Compound; Space group; Functional; Hole effective mass (harmonic mean over directions) [m₀]
InAlS3; Cm; LDA; 0.749